* MnIr$_{5}$ (Cmmm): HSE06 magnetic moment per atom 0.36 μ_B/atom
* CmCl3 (P63/m), (0001) surface, 4.1 Å film: HISS ionisation energy 9.44 eV
* LaAlGe$_{2}$ (P$\bar{3}$m1): r2SCAN D(E) averaged from about 0.4 eV below to about 0.4 eV above E$_{F}$ 0.334 states/eV per atom, VRH shear modulus G 26.18 GPa, Young's modulus E in the Hill approximation 69.96 GPa, second-order elastic constant C$_{11}$ 98.29 GPa, second-order elastic constant C$_{12}$ 68.68 GPa, second-order elastic constant C$_{13}$ 45.96 GPa
* Mn$_{2}$Cr$_{3}$GaS$_{8}$ (R$\bar{3}$m), neutral missing chromium atom, 28-atom supercell: vdW-DF M$_{tot}$ per cell 2 Bohr magnetons, maximum spin magnetic moment on a single atom 3.942 Bohr magnetons